Simulation summary

compound; system; functional; remark; isotropic ¹¹⁵In hyperfine coupling [MHz]; principal ¹¹⁵In hyperfine value (smallest in size) [MHz]; principal ¹¹⁵In hyperfine value (middle in size) [MHz]; principal ¹¹⁵In hyperfine value (largest in size) [MHz]
amorphous In-Ga-Zn-O (In:Ga:Zn = 1:4:1); "In atom (neighbours O at 2.07, 2.10, 2.12, 2.13 and 2.14 Å; nearest metal Ga at 3.30 Å; 3.12 Å from the defect) at an O vacancy with one H 2.2 Å away (charge 0; as H on metal; the missing O was bonded to 3 Ga; the metals nearest to the vacant site are Ga at 1.6 Å, Ga at 1.7 Å, Ga at 2.4 Å, Ga at 3.7 Å and Ga at 3.7 Å)"; LAK on r2SCAN geometries; "not checked against measurements; a learned potential made the glass; the isotropic part lacks core polarization; this form is never the stable one in HSE06"; -16.5; -13.8; -17.4; -18.2
amorphous In-Ga-Zn-O (In:Ga:Zn = 2:3:1); "In atom (neighbours O at 2.09, 2.09, 2.10, 2.12 and 2.27 Å; nearest metal Zn at 3.25 Å; 4.39 Å from the defect) at an O vacancy holding one H (charge 0; as H on metal; the missing O was bonded to 1 In, 2 Ga and 1 Zn; nearest metals Ga at 1.9 Å, Zn at 2.1 Å, Ga at 2.5 Å, In at 2.7 Å and Ga at 3.3 Å)"; HSE06 on r2SCAN geometries; "not checked against measurements; a learned potential made the glass; it may ionize in a larger cell; this method's Ga and In couplings were 30 to 70% too small in two measured radicals; the isotropic part lacks core polarization; this form is never the stable one in HSE06"; 334; 330; 330; 342
a-In-Zn-O (cation ratio In:Zn = 2:1); "In atom (neighbours O at 2.13, 2.17, 2.17 and 2.18 Å; nearest metal Zn at 3.10 Å; 2.05 Å from the defect) with the most spin in its sphere at an O vacancy holding one H (charge 0; as H on metal; the missing O was bonded to 2 In and 1 Zn; nearest metals In at 2.1 Å, In at 2.2 Å, Zn at 2.8 Å, In at 3.5 Å and Zn at 3.7 Å)"; r²SCAN; "not checked against measurements; a learned potential made the glass; it may ionize in a larger cell; this method's Ga and In couplings were 30 to 70% too small in two measured radicals; the isotropic part lacks core polarization; this form is never the stable one in HSE06"; 4839; 4752; 4756; 5008
amorphous In-Ga-Zn oxide (In:Ga:Zn = 2:1:2); "In atom (neighbours O at 2.07, 2.11, 2.12, 2.16 and 2.18 Å; nearest metal Zn at 3.00 Å; 5.28 Å from the defect) at an O vacancy holding one H (charge 0; as H on metal; the missing O was bonded to 2 Ga and 1 Zn; nearest metals Ga at 1.7 Å, Zn at 1.9 Å, Ga at 2.3 Å, Zn at 3.0 Å and In at 3.4 Å)"; LAK on r2SCAN geometries; "not checked against measurements; a learned potential made the glass; it may ionize in a larger cell; the isotropic part lacks core polarization; this form is never the stable one in HSE06"; 188; 184; 184; 196
melt-quenched amorphous InGaZnO4 (quench rate 270 K/ps); "In atom (neighbours O at 2.06, 2.06 and 2.11 Å; H at 2.32 Å; nearest metal Ga at 2.72 Å; 2.11 Å from the defect) with the most spin in its sphere at an O vacancy holding one H (charge 0; as H on metal; the missing O was bonded to 2 In and 1 Ga; nearest metals In at 2.0 Å, In at 2.1 Å, Ga at 2.2 Å, Ga at 3.4 Å and In at 3.5 Å)"; HSE06 on r2SCAN geometries; "not checked against measurements; a learned potential made the glass; the structure isn't a minimum in HSE06; this method's Ga and In couplings were 30 to 70% too small in two measured radicals; the isotropic part lacks core polarization; this form is never the stable one in HSE06"; 3045; 2950; 2956; 3228
amorphous In-Ga-Zn-O (In:Ga:Zn = 3:2:1); "In atom (neighbours O at 2.03, 2.04, 2.17, 2.22, 2.33 and 2.48 Å; nearest metal In at 3.07 Å; 4.85 Å from the defect) at an O vacancy holding one H (charge 0; as H on metal; the missing O was bonded to 2 In, 1 Ga and 1 Zn; nearest metals Zn at 1.9 Å, Ga at 2.0 Å, In at 2.5 Å, In at 3.0 Å and In at 3.6 Å)"; HSE06 on r2SCAN geometries; "not checked against measurements; a learned potential made the glass; it may ionize in a larger cell; this method's Ga and In couplings were 30 to 70% too small in two measured radicals; the isotropic part lacks core polarization; this form is never the stable one in HSE06"; 193; 191; 191; 196